{"compound": "Σ17 (334)[1-10] symmetric tilt grain boundary in bcc W", "method": "DFT-r2SCAN", "remark": "this method missed its lab check", "specific grain boundary energy [J/m^2]": 2.607, "excess volume per unit interface area [Å]": 0.29}
{"compound": "asymmetric 54.0° grain boundary (-2 -11 8)/(-4 -1 2) (Σ63) in CsCl-type RuAl", "method": "RPBE", "remark": "not checked against measurements; a lower structure may exist", "specific grain boundary energy [J/m^2]": 1.48}
{"compound": "the (30-32)[1-210] symmetric tilt grain boundary in AlB2-type TiB2", "method": "DFT-r2SCAN", "remark": "not checked against measurements", "specific grain boundary energy [J/m^2]": 2.737, "excess volume per unit interface area [Å]": 0.01}
{"compound": "Σ7 (0001) twist grain boundary in hcp Ru", "method": "RPBE", "remark": "the same calculation in r2SCAN missed its lab check", "interfacial energy of the grain boundary [J/m^2]": 1.051}
{"compound": "asymmetric 21.8° grain boundary (1 -5 3)/(1 -17 5) (Σ21) in CsCl-type RhAl", "method": "DFT-PBEsol", "remark": "not checked against measurements", "specific grain boundary energy [J/m^2]": 1.7}
{"compound": "(201)[010] symmetrical tilt grain boundary in C11b WSi₂", "method": "RPBE", "remark": "not checked against measurements; a lower structure may exist", "interfacial energy of the grain boundary [J/m^2]": 1.906}
{"compound": "asymmetric 43.1° grain boundary (3 -15 5)/(13 -9 3) (Σ37) in fluorite CoSi2", "method": "DFT-PBEsol", "remark": "not checked against measurements", "specific grain boundary energy [J/m^2]": 1.1}
{"compound": "Σ11(332)[11̄0] symmetric tilt GB in fcc Ag", "method": "RPBE", "remark": "the same calculation in r2SCAN missed its lab check", "interfacial energy of the grain boundary [J/m^2]": 0.343}
{"compound": "Σ31 (651)[-111] symmetric tilt grain boundary in fcc Rh", "method": "DFT-PBEsol", "remark": "the same calculation in r2SCAN missed its lab check", "interfacial energy of the grain boundary [J/m^2]": 1.570}
{"compound": "(314) twinning boundary in β-phase Sn", "method": "DFT-PBEsol", "remark": "the same calculation in r2SCAN missed its lab check; a lower structure may exist; may depend on the cell's size; sensitive to the k-points", "interfacial energy of the grain boundary [J/m^2]": 0.271}
{"compound": "(431) TB in C11b MoSi₂", "method": "DFT-PBEsol", "remark": "not checked against measurements", "interfacial energy of the grain boundary [J/m^2]": 1.573}
{"compound": "Σ25 [001] symmetrical tilt boundary on the (430) plane in face-centred cubic aluminum", "method": "DFT-PBEsol", "remark": "the same calculation in r2SCAN missed its lab check", "interfacial energy of the grain boundary [J/m^2]": 0.447}
{"compound": "twin boundary parallel to (111) in β-phase Ga₂O₃", "method": "DFT-PBEsol", "remark": "not checked against measurements", "interfacial energy of the grain boundary [J/m^2]": 0.664}
{"compound": "Σ85 (920)[001] symmetric tilt grain boundary in fcc Cu", "method": "DFT-r2SCAN", "remark": "this method missed its lab check", "specific grain boundary energy [J/m^2]": 0.98, "excess volume per unit interface area [Å]": 0.25}
{"compound": "Σ29 (423)[11-2] symmetric tilt grain boundary in bcc Mo", "method": "RPBE", "remark": "the same calculation in r2SCAN missed its lab check", "interfacial energy of the grain boundary [J/m^2]": 1.846}
{"compound": "Σ5 (110)/(7-10)[001] asymmetric tilt grain boundary in fcc Ir", "method": "DFT-r2SCAN", "remark": "this method missed its lab check", "specific grain boundary energy [J/m^2]": 1.825, "excess volume per unit interface area [Å]": 0.43}
{"compound": "the Σ5 (790)/(11 -3 0)[001] asymmetric tilt grain boundary in bcc Ta", "method": "DFT-PBEsol", "remark": "the same calculation in r2SCAN missed its lab check", "interfacial energy of the grain boundary [J/m^2]": 1.579}
{"compound": "Σ29 (423)[11-2] symmetric tilt grain boundary in fluorite NiSi2", "method": "RPBE", "remark": "not checked against measurements", "interfacial energy of the grain boundary [J/m^2]": 0.879}
{"compound": "Σ43 (335)[1-10] symmetric tilt grain boundary in diamond-cubic Ge", "method": "DFT-PBEsol", "remark": "not checked against measurements; may depend on the cell's size", "interfacial energy of the grain boundary [J/m^2]": 0.285}
{"compound": "(437̄4) twin in WC-type TaN", "method": "DFT-r2SCAN", "remark": "not checked against measurements; a lower structure may exist", "interfacial energy of the grain boundary [J/m^2]": 3.272, "interfacial excess volume per unit area [Å]": 0.53}
{"compound": "the Σ15 (5-12)[11-2] symmetric tilt grain boundary in fcc Au", "method": "RPBE", "remark": "the same calculation in r2SCAN missed its lab check", "interfacial energy of the grain boundary [J/m^2]": 0.336}
{"compound": "the Σ11 (332)[1-10] symmetric tilt grain boundary in diamond-cubic Si", "method": "DFT-r2SCAN", "remark": "not checked against measurements; may depend on the cell's size", "interfacial energy of the grain boundary [J/m^2]": 0.437, "interfacial excess volume per unit area [Å]": 0.03}
{"compound": "the Σ51 (551)[1-10] symmetric tilt grain boundary in rock-salt TiC", "method": "DFT-r2SCAN", "remark": "not checked against measurements", "specific grain boundary energy [J/m^2]": 1.848, "excess volume per unit interface area [Å]": 0.23}
{"compound": "Σ35 (513)[11-2] symmetric tilt grain boundary in rock-salt MgO", "method": "DFT-HSE06", "remark": "not checked against measurements", "interfacial energy of the grain boundary [J/m^2]": 2.386}